Computed values

[hybrid DFT (HSE06)] vacant arsenic site near the boundary between the Al2O3 overlayer and gallium-terminated GaAs(001), 4.7 Å into the GaAs from interface 1, the upper cation-terminated (001) face of GaAs against Al2O3, at a site bonded to 4 Ga (remark: one site in one model; a metastable level; the defect moves or rebonds away from this site; this method missed its lab check): defect transition level (-1/-2) above EV of GaAs = 1.14 eV, conduction band minimum of GaAs minus the (-1/-2) charge transition level = 0.11 eV, thermodynamic charge-state transition energy (-1/-2) measured from the valence band top of amorphous Al2O3 = 3.88 eV, depth of the (-1/-2) defect level below the conduction band edge of amorphous Al2O3 = 1.56 eV, defect transition level (-2/-3) above EV of GaAs = 0.70 eV, conduction band minimum of GaAs minus the (-2/-3) charge transition level = 0.54 eV
[RPBE on rescaled rev-vdW-DF2 geometries] N out-diffusion at the Si/Ti-terminated Ti5Si3(0001) surface, the most weakly bound atom of an adsorbed layer of 4.2 N atoms/nm² (2 per cell), with the others left on the surface, from its most stable site up to 2.15 Å deep to that on the surface (remark: not checked against measurements; a whole plane shifted sideways, so it may depend on the slab's size; a lower route may have been missed): overall energy barrier without zero-point correction = 3.05 eV
[DFT (r2SCAN)] non-crystalline In–Ga–Zn oxide with [In]:[Ga]:[Zn] = 4:2:3, In atom (bonded to 5 O; to 6 O without the defect; 2.58 Å from the defect) at an O vacancy holding one H (charge -1; as H on metal; the missing O was bonded to 1 In, 1 Ga and 2 Zn; nearest metals Zn at 1.6 Å, Ga at 1.7 Å, Zn at 2.0 Å, In at 2.6 Å and Zn at 3.2 Å) (remark: such values missed their lab check, which had only other elements; a learned potential made the glass; it may ionize in a larger cell; metals trap two of the electrons, and in HSE06 such forms are almost never as stable as charge +1; the sign means little, as η is near 1): C_Q (e²qQ/h) of ¹¹⁵In = -206 MHz, ηQ = 0.94
[CCSD(T)//ωB97X-D3(BJ)] the gas-phase ion-pair formation e⁻ + BMe2(dmae) → BMe2⁺ + dmae⁻ + e⁻, dmae: 2-dimethylaminoethoxo (remark: not checked against measurements): thermodynamic threshold energy at 0 K = 10.33 eV
[DFT (r2SCAN)] zinc blende indium monophosphide, nitrogen-hydrogen pair (N(P)–H(i)), charge +1, C3v symmetry, local vibrational mode: the 3rd highest of 4, 2-fold degenerate: harmonic frequency shift on replacing the defect's hydrogen with deuterium = -19.3 cm⁻¹, harmonic H/D frequency ratio with the defect's H replaced by D = 1.049, harmonic wavenumber shift Δν for ¹⁵N-for-¹⁴N substitution at the defect's nitrogen atom = -12.0 cm⁻¹
[RPBE//rev-vdW-DF2] reaction RhCl3* → RhCl2* + Cl* on Si-terminated MnP-type RhSi(011) (axes b < a < c) precovered with 7.6 Cl per nm², 1.58 nm² cell (remark: the layer rearranges into a higher form than its reference, and a lower one may exist): transition-state destabilisation relative to the clean surface, both energies referenced to the gas (positive = less stable) = 3.36 eV
[r2SCAN on r2SCAN+rVV10 geometries] H-containing amorphous SiBCN (8 at.% H, simulated as Si28B24N54C8H10), reaction B-N + HBr → B-Br + H-N of one molecule with one B-N bond, at one 1.46 Å bond picked for a low transition state, with the attacked B bonded to 2 N and 1 C, and the leaving N to 1 B and 2 Si at angles of 109° and 114° to the bond (remark: the same calculation in r2SCAN+rVV10 missed its lab check on reaction energies; the glass is a bond-switching model; this glass's gap and easiest reactions may be those of defects; the molecule falls apart with no barrier; the attacked bond doesn't fully break): energy of reaction from the separated gas molecule and glass, negative when energetically favored = -0.82 eV
[CCSD(T)//ωB97X-D3(BJ)] the gas-phase dissociative electron attachment e⁻ + MgCp(iPr) → MgCp + iPr⁻ (remark: not checked against measurements): thermodynamic threshold energy at 0 K = 2.50 eV
[HSE06 on r2SCAN+rVV10 geometries] wurtzite AlN with 16.7% Be and 16.7% Sn on the cation sublattice, stress-free, one quasi-random Al32Be8Sn8N48 cell, lowest unconstrained path found for polarization reversal in 48 formula units: calculated band-gap energy (at the transition state) = 2.9 eV
[DFT (r2SCAN)] amorphous ternary oxide containing indium and gallium in a mole ratio of 1 to 2, O atom (bonded to 3 Ga; 2.68 Å from the defect) at interstitial H (charge -1; as H on metal; nearest metals In at 1.7 Å, In at 2.3 Å, Ga at 3.0 Å, In at 3.1 Å and Ga at 3.1 Å) (remark: such values missed their lab check; a learned potential made the glass; usually not the lowest form at this charge): ¹⁷O quadrupolar coupling constant C_Q = 4.53 MHz, ηQ = 0.78
[DLPNO-CCSD(T)/CBS//B3LYP-D4 plus ωB97M-V/SMD solvation] aqueous cleavage of the Si-N bond of SiCl(OH)2-NHSiH3 (a cluster model of nitride with leftover Cl) by HO2⁻ (keeping its O-O bond), 3 further explicit waters, etchant at 1 mol/L, associative path (remark: this method missed its lab check; ωB97M-V's Si-N barriers are far below those from measured etch rates): ΔG‡(25 °C, largest rise from reactants or any earlier minimum) = 65.8 kJ mol⁻¹, log₁₀(k_TST/s⁻¹) per bond (25 °C, [etchant] = 1 M) = 1.3
[DFT (r2SCAN)] monoclinic ZrO2 (P21/c), Ag migration by the interstitial mechanism, path: the lowest for long-range travel, charge +2 (remark: not checked against measurements): migration barrier = 2.68 eV